compound  symmetry  system  functional  remark  b(⁹¹Zr) (axial hf coupling, A∥ = a + 2b) [MHz]
monoclinic ZrO2  P21/c  C on O's site next to Ca on Zr's site, charge -1, spin 1/2, on the O site with 3 Zr at a mean 2.09 Å, about C1 symmetry, nucleus: Zr with 6 O at 2.05 to 2.31 Å and 1 C at 2.25 Å, 2.25 Å from the atom with the most spin  r²SCAN on HSE06 geometries  the isotropic part lacks core polarization; in a test radical the isotropic part was over 25% off the all-electron value  -1.53
ordered Hf0.5Zr0.5O2  Pc, No. 7  defect pair of a fluorine dopant on an oxygen site and a fluorine dopant on an oxygen site (F_O–F_O), polar orthorhombic phase, Hf and Zr in alternate (001) planes, charge -1, spin 1/2, on the O site with 1 Hf and 2 Zr at a mean 2.11 Å and the O site with 1 Hf and 2 Zr at a mean 2.11 Å, about C1 symmetry, nucleus: Zr with 6 O at 2.09 to 2.55 Å and 1 F at 2.14 Å, 3.31 Å from the atom with the most spin  DD-PBE0 on HSE06 geometries  hardly checked against measurements for such a metal; this charge is never the stable one; the orbital term is left out, and may be large; the isotropic part lacks core polarization  -8.10